Computed values

| Formula | Symmetry | Case | Method | Remark | Result | experiment |
|---|---|---|---|---|---|---|
| Ba4SnP | P4/mmm, no. 123 | V(P)^0 defect, 24-atom cell | HSE | - | DOS within ~0.4 eV of EF 0.519 states/eV per atom | - |
| La4RuIr | Cmmm | (100) surface, 14.1 Å film | HSE | - | computed band-gap energy 0.00 eV | - |
| LiFeAl2O6 | C2/m | (010) surface, 4.2 Å film | r²SCAN+rVV10 | not the ground state | ionisation energy 6.35 eV | - |
| TaNb3Pt12 | Fmm2 | - | N12 | doubtful: it includes the strain energy of another functional's geometry | formation energy referenced to the Pmmn phases of TaPt3 and NbPt3 -0.189 meV atom⁻¹ | - |
| Ti3Sb | Pm-3m | - | rMS-RPBEl | doubtful: it includes the strain energy of another functional's geometry | ΔHf -0.40 eV per atom | - |
| HfZrSe2Te2 | P3m1 | neutral Zr vacancy (site 1 of 2), 48-atom cell | rev-vdW-DF2 | doubtful: the cell, or its vacuum, may be too small for this result | DOS within ~0.4 eV of EF 0.269 states/eV per atom | - |
| Y3PtAl3Si2 | P-62m, no. 189 | - | r²SCAN+SOC | - | DOS within ~0.4 eV of EF 0.356 states/eV per atom | - |
| Mg2Sn3ZnO6 | Pm, no. 6 | V(Mg)^0 defect (site 1 of 2), 24-atom cell | LDA | - | net magnetic moment of the simulation cell (spin only) 0.003 μB; largest atomic spin magnetic moment 0.000 μB | - |
| CsAgBr2 | P4/nmm, no. 129 | - | r²SCAN+rVV10 | - | ΔHf -1.40 eV per atom | - |
| Pd2In3 | P-3m1, no. 164 | Mn(Pd) defect, 1 in 12 | r²SCAN | doubtful | DOS within ~0.4 eV of EF 0.312 states/eV per atom; degree of spin polarisation around EF -4.29 % | - |
| LaRhSn2 (001) surface | Cmcm, no. 63 | 6.9 Å film | r²SCAN+SOC | - | DOS within ~0.2 eV of EF 0.699 states/eV per atom | - |
| FeF2 | Pbcn, no. 60 | - | HSE | not the ground state | net magnetization 1.33 μB per atom | FeF2 (amorphous): saturation moment per atom = 1.3 μB (film, approximate; saturated at high field, below 21 K, magnetization) |
| In4AlAs5 | I-4, no. 82 | Hg(In) defect, 1 in 16 | WC | doubtful: it includes the strain energy of another functional's geometry | ΔE_sub 1.14 eV | - |
| HfV3In2C2 | P3m1 | - | r²SCAN | - | average volume per atom 14.3 A^3/atom | - |
| Ti3Ge | Cmcm | (100) surface, 9.0 Å film | MACE-MPA-0 (machine-learned potential) | - | surface energy 2.13 J/m2 | - |
| Hf4ZrSe8Te2 | P3m1, no. 156 | Te(Se)^0 defect (site 3 of 8), 45-atom cell | r²SCAN+D3(BJ) | - | DOS within ~0.4 eV of EF 0.168 states/eV per atom | - |
| TaVW4 | P4/mmm, no. 123 | Vac(W)^0 defect (next to 4 Ta, 1 V and 9 W), 24-atom cell | r²SCAN | - | DOS within ~0.4 eV of EF 0.614 states/eV per atom | - |
| SiGe (010) surface | P2_1/m, no. 11 | 3.9 Å film, hydrogen-capped | HSE | - | computed minimum direct band gap 2.817 eV | - |
| Si2Te | Cmcm, no. 63 | - | LDA | - | DOS within ~0.2 eV of EF 0.166 states/eV per atom | - |
| NaBeSb | P6_3/mmc, no. 194 | Se(Sb) defect, 1 in 8 | r²SCAN | - | ΔE_sub -0.14 eV | - |
| NbO2I | Pnma, no. 62 | freestanding sheet, 1 layer | TASK | - | CBM depth below vacuum 4.58 eV | - |
| CoAuSn6 | R-3, no. 148 | Fe(Co) defect, 1 in 4 | r²SCAN | - | ΔE_sub 0.69 eV | - |
| MgRh2NiC | P4/mmm, no. 123 | Ag(Rh) defect, 1 in 12 | GGA-PBEsol | - | DOS within ~0.4 eV of EF 0.415 states/eV per atom | - |
| MgMnSi (100) surface | P4/nmm, no. 129 | 7.6 Å film | LDA | - | work function φ 4.34 eV | - |